First-principles data

SevenNet-l3i5 (machine-learned potential) gives Y2Ni4InSi3 (P-4m2) an elastic modulus C44 of 43.70 GPa, a Voigt-Reuss-Hill Poisson ratio ν_VRH of 0.362, a longitudinal sound speed in the polycrystalline material of 5.369 km/s, a transverse elastic wave velocity in the polycrystal of 2.500 km/s and a θD from the mean sound velocity of 333.6 K.
PET-OMAD-S (machine-learned potential) gives Pd7Al (I4/mmm) an elastic modulus C44 of 84.09 GPa and a Voigt-Reuss-Hill Poisson ratio ν_VRH of 0.378.
PBEsol predicts that MoTlF6 (R-3) has an elastic modulus C44 of 2.12 GPa and a maximum spin magnetic moment on a single atom of 0.596 Bohr magnetons.
PET-OMat-S (machine-learned potential) predicts that Ni4Ag3 (I4/mmm) has an elastic modulus C44 of 67.65 GPa, a Voigt-Reuss-Hill Poisson ratio ν_VRH of 0.352, a longitudinal sound speed in the polycrystalline material of 4.454 km/s, a transverse elastic wave velocity in the polycrystal of 2.126 km/s and a θD from the mean sound velocity of 297.6 K.